Simulation summary

ωB97M-V/SMD//B3LYP-D4 run on aqueous cleavage of the Si-C bond of Si(OH)3-C6H5 (a cluster model of a low-k film, as made or after a plasma) by water, 3 additional explicit water molecules, pure water, direct pathway without an adduct (remark: this method missed its lab check) finished: E_el(reactant complex) − E_el(separated reactants) = -47.5 kJ mol⁻¹, transition-state electronic energy relative to separated reactants, Si-O bond making, Si-C scission and 4 H transfers = 115.8 kJ mol⁻¹, electronic energy of the product complex relative to the isolated reactants = -134.6 kJ mol⁻¹
HISS + one-dimensional multiphonon theory with HSE06 coupling run on anatase TiO2 in I41/amd, Fe on Ti's site, net spin 4 μB at charge 0 and 5 μB at charge -1 (remark: other routes probably dominate; depends on where the coupling is taken; such values missed their lab check badly, and real capture can be far faster) finished: direct multiphonon electron capture cross-section at 300 K, charge state 0 = 1.1e-22 cm²
rev-vdW-DF2 run on CH2 adsorbed on the (111) face of rhodium with an existing adlayer of 1.9 EtCp/nm², 1.57 nm² surface supercell (remark: this method missed its lab check on clean surfaces) finished: reaction energy of formation from gaseous CH4 and gaseous H2 = 0.85 eV
rev-vdW-DF2 run on the reaction CHCHCH* → C2H2* + CH* on Si/Ti-terminated C54-TiSi2(131) (axes a < b < c) (remark: a much lower path may exist) finished: stretched C–C distance of the dissociating bond in the transition state = 1.92 Å, transition-state imaginary-mode wavenumber with immobile slab atoms, sign dropped = 259 cm^-1, net Bader charge of the adsorbate at the transition state = -2.61 e, ZPE difference between transition state and initial state = -0.10 eV